* CuAuGaAlTe4 (I-4, no. 82), temperature: 300: r²SCAN phonon thermal conductivity κ_ph in the direction where it is highest, from the Boltzmann equation with r2SCAN at 300 K 1.55 W m⁻¹ K⁻¹, isotope-pure κ_ph at T = 300 K, averaged over directions (BTE, r2SCAN) 1.43 W m⁻¹ K⁻¹, 4-phonon to total scattering rate ratio for heat-carrying modes (phonon BTE, r2SCAN, 300 K) 23.6 %, phonon mean free path at 50% cumulative lattice thermal conductivity at 300 K (BTE, r2SCAN) 97.5 nm, lattice thermal conductivity along the a axis at 300 K from the Boltzmann transport equation with r2SCAN 1.55 W m⁻¹ K⁻¹, κ_L along b at 300 K (r2SCAN, phonon BTE) 1.55 W m⁻¹ K⁻¹